DFT results

Q: What does r²SCAN+rVV10 give for K$_5$InSe$_4$ (P2$_1$/m, no. 11)?
A: The incompressibility is 17 GPa.

Q: What does r²SCAN give for Li$_3$Zn$_2$Sn$_4$ (P6$_3$/mmc, no. 194)?
A: The incompressibility is 46 GPa.

Task: estimate the r²SCAN+rVV10 result for InGaSe$_3$ (P6$_1$, no. 169).
Answer: incompressibility 33 GPa

Task: estimate the r²SCAN result for PdScTe (F-43m).
Answer: incompressibility 90 GPa

Task: estimate the r²SCAN result for HgSn2Ge4SiAs2 (I-4m2).
Answer: incompressibility 61 GPa

Task: estimate the r²SCAN+U result for CaV$_2$O$_5$ (Pmmn, no. 59).
Answer: incompressibility 80 GPa

As measured, TiAl3 (tI8, I4/mmm) has a bulk modulus of 105.6 GPa (polycrystal, average of single-crystal constants).
Q: What does GGA-PBEsol give for L12 titanium trialuminide?
A: The incompressibility is 112 GPa.

Task: estimate the r²SCAN+rVV10 result for Bi$_3$SbSe$_3$ (P2$_1$/m, no. 11).
Answer: incompressibility 26 GPa

Q: What does r²SCAN+rVV10 give for SrO$_2$ (strontium peroxide) (I4/mmm, no. 139)?
A: The incompressibility is 92 GPa.

Q: What does r²SCAN give for Ge2Ta2O9 (R-3c)?
A: The incompressibility is 190 GPa.

Task: estimate the r²SCAN result for Mn$_2$Ni$_8$Ga$_3$Al$_2$Si (R-3m, no. 166).
Answer: incompressibility 179 GPa

Task: estimate the r²SCAN+rVV10 result for Ba$_5$O$_3$Se$_2$ (Immm, no. 71).
Answer: incompressibility 53 GPa

Q: What does r²SCAN give for KBa2Sb2O7 (I4/mmm)?
A: The incompressibility is 115 GPa.

Q: What does r²SCAN give for Li$_2$AuSn (F-43m, no. 216)?
A: The incompressibility is 65 GPa.

Q: What does r²SCAN give for Li$_2$CuSb (Cmcm, no. 63)?
A: The incompressibility is 39 GPa.

Q: What does r²SCAN+rVV10 give for CoRhSe$_3$ (R-3, no. 148)?
A: The incompressibility is 128 GPa.

Task: estimate the r²SCAN+rVV10 result for YPt$_2$CdBi$_2$ (I-42d, no. 122).
Answer: incompressibility 99 GPa

Task: estimate the r²SCAN+rVV10 result for RaCu$_2$SnTe$_4$ (P3$_1$21, no. 152).
Answer: incompressibility 35 GPa

Q: What does r²SCAN give for Re$_6$IrPt (P-6m2, no. 187)?
A: The incompressibility is 368 GPa.

Q: What does r²SCAN give for HfSnO$_4$ (Cmmm, no. 65)?
A: The incompressibility is 216 GPa.

Task: estimate the r²SCAN result for FePd (iron palladium) (P4/nmm, no. 129).
Answer: incompressibility 172 GPa

Task: estimate the r²SCAN result for Cu$_2$BeTiSe$_4$ (P-42m, no. 111).
Answer: incompressibility 39 GPa

Task: estimate the r²SCAN+rVV10 result for ThTe$_2$O$_6$ (Pbcn, no. 60).
Answer: incompressibility 77 GPa

Q: What does r²SCAN give for TaMoCN (P3m1, no. 156)?
A: The incompressibility is 357 GPa.